Calculations on TeAsI (P3m1) with TASK yield an electron effective mass m* of 1.01 m0.